silicon diphosphide, Ge_P center (site 2 of 4) in a sheet, 1/32 substitution by DFT-PBEsol -> net spin magnetic moment per cell 0.995 Bohr magnetons, highest spin magnetic moment among all atomic sites 0.102 Bohr magnetons